[rev-vdW-DF2] SiH₃SiH/RuSi(110) (CsCl-type, Ru/Si-terminated) (remark: this method missed its lab check; a bond is so stretched that an adsorbate may be little more than its pieces): formation energy ΔEf with respect to gaseous SiH₄ and H₂ = -1.94 eV
[DD-PBE0] O at an interstitial site in amorphous In-Ga-Zn oxide (In:Ga:Zn = 2:1:3 at. ratio), at a site where it rests at charge 0 as a peroxide ion, with O bonded to Zn at 1.95 Å, Zn at 1.97 Å, Zn at 2.43 Å, and O bonded to Zn at 1.95 Å, In at 2.22 Å, Fermi level at the conduction band minimum, against ½O2 (remark: a learned potential made the glass; not checked against measurements, and a related check on crystals missed; one site in one model): formation energy in charge state 0 = 0.87 eV, formation energy in charge state -2 = -1.26 eV
[DFT (r2SCAN)] self-trapped holes (a peroxide at charge +2) in amorphous InGaZnO4 (cooled at 270 K/ps), on atoms within a few Å of an O site at the top of the valence band, originally bonded to Zn at 1.94 Å, Zn at 1.99 Å, Zn at 2.00 Å, In at 2.22 Å, Fermi level at the conduction band minimum, against the perfect film (remark: a learned potential made the glass; not checked against measurements, and a related check on crystals missed; a single hole may be bound too weakly; one site in one model; includes a lasting rearrangement of the glass; the holes would rather be in the valence band): formation energy in charge state +1 = 1.59 eV
[rev-vdW-DF2] Ta(NH)F2 adsorbed on N-terminated ε-TaN(10-11) (remark: this method missed its lab check): formation energy relative to Ta(s), HF(g), NH₃(g) and H₂(g) = -5.46 eV
[rev-vdW-DF2] Ir(CO)₂(ads) on Ir(111) (remark: this method missed its lab check): formation energy relative to Ir(s), CH₄(g), H₂O(g) and H₂(g) = 2.91 eV
[RPBE on r²SCAN geometries] TiSi2 [Fddd], neutral Ti vacancy, rich limits set by the pure elements or spontaneous vacancies, ignoring other compounds (remark: not checked against measurements): energy of formation at Ti-rich chemical potentials = 3.81 eV, energy of formation at Si-rich chemical potentials = 2.26 eV
[DFT (r2SCAN)] interstitial molecular N₂ in amorphous Ga₂O₃, next to a void, where at charge 0 it settles as molecular N₂, both N atoms lacking metal bonds, Fermi level at the bottom of the conduction band, N₂ gas as the reference state (remark: a learned potential made the glass; not checked against measurements; without dispersion; one site in one model): formation energy in charge state 0 = 0.46 eV
[DD-PBE0] single N₂ molecule in an interstitial position in amorphous 2:1 Ga-Zn oxide, void-edge site that at charge 0 holds an end-on N₂ molecule, distal N not bonded to a metal, proximal N 2.20 Å from Zn, Fermi energy at the conduction band bottom, N₂ gas as reference (remark: a learned potential made the glass; not checked against measurements; without dispersion; one site in one model): formation energy in charge state 0 = 1.29 eV
[optB88-vdW//rev-vdW-DF2] N(CH3)2 adsorbed on Ni/Si-terminated NiSi(111) (remark: the same calculation in rev-vdW-DF2 missed its lab check): energy of formation from CH₄(g), NH₃(g) and H₂(g) = 0.56 eV
[hybrid DFT (HSE06)] F interstitial in amorphous In-Zn-O (In:Zn = 1:2), at a site where it rests at charge -1 as a fluoride ion, with F bonded to In at 2.23 Å, Zn at 2.32 Å, In at 2.53 Å, In at 2.56 Å, Fermi level at the conduction band minimum, against ½F2 (remark: a learned potential made the glass; not checked against measurements; one site in one model): formation energy in charge state -1 = -2.92 eV
[rev-vdW-DF2] Mo(C2H4)Cl4 adsorbed on Mo(110) (remark: this method missed its lab check; some starts fell apart, so it may be short-lived): formation energy relative to Mo(s), CH₄(g), HCl(g) and H₂(g) = -4.59 eV
[HISS] O interstitial in amorphous In-Ga-O (In:Ga = 1:5), at a site where it rests at charge 0 as a peroxide ion, with O bonded to Ga at 1.89 Å, In at 2.19 Å, and O bonded to Ga at 1.92 Å, Ga at 1.99 Å, Fermi level at the conduction band minimum, against ½O2 (remark: a learned potential made the glass; not checked against measurements, and a related check on crystals missed; one site in one model): formation energy in charge state 0 = 1.02 eV, formation energy in charge state -2 = -2.48 eV
[RPBE//rev-vdW-DF2] NH₂ on Cp-precovered Rh(111) (1.9 Cp/nm²), A = 1.57 nm² (remark: the same calculation in rev-vdW-DF2 missed its lab check on clean surfaces): formation energy ΔEf with respect to gaseous NH₃ and H₂ = 0.27 eV
[HISS] one added water molecule (whole or as two hydroxyls) in amorphous In-Ga-Zn oxide (In:Ga:Zn = 10:1:1), at a site beside a void where it rests at charge 0 as two hydroxyls, with O bonded to Zn at 2.11 Å, In at 2.16 Å, In at 2.26 Å, and O bonded to Zn at 2.10 Å, In at 2.14 Å, In at 2.39 Å, Fermi level at the conduction band minimum, against water vapour (remark: a learned potential made the glass; not checked against measurements, and a related check on crystals missed; without dispersion; one site in one model): formation energy in charge state 0 = -1.13 eV
[rev-vdW-DF2] CH₃CHCHCH₂(ads) on Ru(0001) (remark: this method missed its lab check): formation energy ΔEf with respect to gaseous CH₄ and H₂ = 2.10 eV
[DD-PBE0] N dopant at the O site of amorphous In-Ga-O with cation ratio In:Ga = 1:1, in place of an O atom that was bonded to Ga at 1.84 and 1.85 Å and In at 2.18 Å, Fermi level at the bottom of the conduction band, with 1/2 N₂ and 1/2 O₂ as references (remark: a learned potential made the glass; not checked against measurements, and a related check on crystals missed; a single hole may be bound too weakly; one site in one model): formation energy in charge state 0 = 4.70 eV
[hybrid DFT (HSE06)] N on O's site in amorphous In-Ga oxide (In:Ga = 3:1), at an O site originally bonded to Ga at 1.97 Å, In at 2.12 Å, In at 2.19 Å, In at 2.32 Å, Fermi level at the conduction band minimum, against ½N2 and ½O2 (remark: a learned potential made the glass; not checked against measurements, and a related check on crystals missed; a single hole may be bound too weakly; one site in one model): formation energy in charge state 0 = 4.92 eV
[HISS] Cl interstitial in amorphous Ga-Zn-O (Ga:Zn = 5:1), at a site where it rests at charge -1 as a chloride ion, with Cl bonded to Ga at 2.26 Å, Fermi level at the conduction band minimum, against ½Cl2 (remark: a learned potential made the glass; not checked against measurements; one site in one model; includes a lasting rearrangement of the glass): formation energy in charge state -1 = -2.28 eV
[rev-vdW-DF2] Ta(CH₃NCH₂)(N(CH₃)₂) adsorbate on the Al-terminated (110) surface of Al₃Ta (remark: this method missed its lab check): formation energy relative to Ta(s), CH₄(g), NH₃(g) and H₂(g) = 2.64 eV
[DD-PBE0] single N₂ molecule in an interstitial position in amorphous 1:3 In-Zn oxide, void-edge site that at charge 0 holds an end-on N₂ molecule, distal N not bonded to a metal, proximal N 2.26 Å from Zn, Fermi energy at the conduction band bottom, N₂ gas as reference (remark: a learned potential made the glass; not checked against measurements; without dispersion; one site in one model; includes a lasting rearrangement of the glass): formation energy in charge state 0 = 2.23 eV
[rev-vdW-DF2] Al(CH3CH(CH2)CH3)2Cp adsorbed on Al-terminated Al3Ti(110) (remark: this method missed its lab check): E_form vs. Al(CH₃CH(CH₂)CH₃)2Cp(g) = -0.87 eV, formation energy with Al(s), CH₄(g) and H₂(g) as reference states = 10.02 eV
[hybrid DFT (HSE06)] O at an interstitial site in amorphous In-Ga-Zn oxide (In:Ga:Zn = 2:1:1 at. ratio), at a site where it rests at charge 0 as a peroxide ion, with O bonded to In at 2.25 Å, In at 2.34 Å, and O bonded to In at 2.23 Å, In at 2.29 Å, In at 2.30 Å, Fermi level at the conduction band minimum, against ½O2 (remark: a learned potential made the glass; not checked against measurements, and a related check on crystals missed; one site in one model): formation energy in charge state 0 = 0.81 eV, formation energy in charge state -2 = -0.60 eV
[HSE06 (relaxed in HSE06)] N₂ molecule at an interstitial site in amorphous InGaZnO with an In:Ga:Zn ratio of 2:2:1, void-adjacent site where it sits as molecular N₂ in charge state 0, one N bonded to In at 2.61 Å and the other to no metal, EF at the CBM, relative to N₂ gas (remark: a learned potential made the glass; not checked against measurements; without dispersion; one site in one model): formation energy in charge state 0 = 1.84 eV
[RPBE//rev-vdW-DF2] CH₃NC(CH₃)N surface species on ScSi(010) with Sc and Si in the topmost layer (axis lengths c < a < b) (remark: the same calculation in rev-vdW-DF2 missed its lab check; the program warned about an electronic state): energy of formation from CH₄(g), NH₃(g) and H₂(g) = 2.93 eV
[DD-PBE0] self-trapped holes (a peroxide at charge +2) in amorphous In-Ga oxide (In:Ga = 1:2), on atoms within a few Å of an O site at the top of the valence band, originally bonded to Ga at 1.81 Å, Ga at 1.86 Å, Fermi level at the conduction band minimum, against the perfect film (remark: a learned potential made the glass; not checked against measurements, and a related check on crystals missed; one site in one model): formation energy in charge state +2 = 4.59 eV
[r²SCAN+rVV10//rev-vdW-DF2] NH₂ on δ-Ni₂Si(100), Ni-terminated, in the b < a < c axis setting (remark: the same calculation in rev-vdW-DF2 missed its lab check): formation energy ΔEf with respect to gaseous NH₃ and H₂ = -0.93 eV
[DFT (r2SCAN)] nitrogen-on-oxygen substitutional defect in amorphous indium-gallium-zinc oxide (In:Ga:Zn molar ratio of 1:1:4), O site with nearest neighbors before doping at 1.87, 1.92, 1.93 Å (Zn) and 2.24 Å (In), EC − EF = 0, energies referred to ½N₂ and ½O₂ (remark: a learned potential made the glass; not checked against measurements, and a related check on crystals missed; one site in one model): formation energy in charge state +1 = 5.31 eV
[optB88-vdW//rev-vdW-DF2] SiH₂N(CH₃)₂/HfSi(210) adsorption system (Si-terminated surface, crystal axes chosen so that b < c < a) (remark: the same calculation in rev-vdW-DF2 missed its lab check): formation energy relative to CH₄(g), NH₃(g), SiH₄(g) and H₂(g) = -0.15 eV
[r²SCAN+rVV10//rev-vdW-DF2] PH₂/MoSi₂(101̄1) (hexagonal phase, Si termination) (remark: the same calculation in rev-vdW-DF2 missed its lab check; the surface itself rearranges): formation energy ΔEf with respect to gaseous PH₃ and H₂ = -1.64 eV
[hybrid DFT (HSE06)] an O vacancy in amorphous In-Ga-Zn oxide (In:Ga:Zn = 1:3:6), mean over 11 sites with 1 Ga + 3 Zn around the O site, Fermi level at the conduction band minimum, against ½O2 (remark: a learned potential made the glass; not checked against measurements): formation energy in charge state +2 = 3.87 eV
[HISS] O interstitial in amorphous Ga-Zn-O (Ga:Zn = 1:2), site with a peroxide configuration at q = 0, one O bonded to two Zn (1.92, 2.08 Å), the other to Ga (1.88 Å) and Zn (2.03 Å), EF at the CBM, referenced to ½O₂ (remark: a learned potential made the glass; not checked against measurements, and a related check on crystals missed; one site in one model): formation energy in charge state 0 = 0.75 eV
[DFT (r2SCAN)] nitrogen-on-oxygen substitutional defect in amorphous indium-gallium-zinc oxide (In:Ga:Zn molar ratio of 1:1:2), where the host O had bonds of 1.83 Å to Ga and 1.95, 1.97 and 2.05 Å to Zn, Fermi level at the bottom of the conduction band, with respect to 1/2 N₂ and 1/2 O₂ (remark: a learned potential made the glass; not checked against measurements, and a related check on crystals missed; one site in one model): formation energy in charge state -1 = 3.92 eV